1. A15 Nb: DFT (PBEsol) bulk modulus 177 GPa [lab value: Nb (Im-3m): bulk modulus = 169 GPa (298 K, isothermal, ultrasonic)]
2. Ga6TeSe2S3 [P3m1, #156]: DFT-LDA formation energy -0.55 eV/atom
3. ZrRuOsAl [F-43m], on the lattice of ZrRuFeAl: r2SCAN+SOC density of states within about 0.2 eV of the Fermi level 0.718 states/eV per atom
4. FePt2Mn6 [C2/m, #12], fixed FePt2Ni6 cell: DFT (PBEsol) (remark: doubtful) magnetic moment 0.37 μB/atom
5. AgInSn [R3m, #160]: SevenNet-0 (machine-learned potential) (remark: doubtful: it relaxed to a cell whose proportions differ from the given one's by over 8%) volume 24.4 Å³/atom
6. CdZn7Te8 [R3m]: DFT (PBEsol) electron effective mass 0.08 m_e
7. Ti3AlTe6 [R-3, #148]: r2SCAN meta-GGA density of states within about 0.2 eV of the Fermi level 0.838 states/eV per atom
8. AgAuZnSiS4 [I-4, #82]: PET-OMAD-S (machine-learned potential) volume 20.1 Å³/atom
9. Ti4NiCu3 [Pmm2, #25]: PET-OMat-S (machine-learned potential) (remark: without LO-TO splitting) highest zone-center phonon 310 cm-1
10. Sn4Se3SC4N4F4 [Pm, #6], ε_biax = +1.5% in the (001) plane, all other strains zero: HSE06 hybrid DFT theoretical smallest direct gap 3.662 eV
11. Pb3Si13 [R3m, #160], -1.5% uniaxial strain parallel to [0001]: r2SCAN meta-GGA lattice constant a 4.034 Å, lattice constant c 78.47 Å, density 4.445 g/cm³, mean distance to the nearest neighbour 2.390 Å, shortest distance from Pb to its first shell of neighbours 2.555 Å, longest distance from Pb to its first shell of neighbours 2.636 Å
12. MgZrRhIn [F-43m, #216]: r2SCAN meta-GGA hole mass (harmonic mean over directions) 0.747 m_e, shear modulus (Hill average) 49.55 GPa, Young's modulus (Hill average) 131.2 GPa, elastic constant C11 154.0 GPa, elastic constant C12 109.2 GPa
13. Cd3NbAu4 [P4/mmm, #123]: DFT (PBEsol) bulk modulus 133 GPa
14. Dy2CuO4 [I4/mmm, #139]: N12 density of states within about 0.2 eV of the Fermi level 0.574 states/eV per atom, spin polarisation near the Fermi level -84.67 %, largest spin moment on one atom 4.773 μB
15. HgPb2SnS4 [Cmmm, #65]: r2SCAN meta-GGA density of states within about 0.2 eV of the Fermi level 0.152 states/eV per atom
16. cubic perovskite TlNiF3 [Pm-3m], -1% biaxial strain in the (110) plane: HSE06 hybrid DFT theoretical band gap 4.38 eV